| Crystal | Space group | Case | Theory | Maximum site-projected spin moment [μ_B] |
|---|---|---|---|---|
| Rb₂LiCrI₆ | No. 164 | (10-10) face, 20.5 Å thick layer | DFT (PBEsol) | 3.029 |
| CuAlF₆ | No. 148 | - | SOGGA | 1.107 |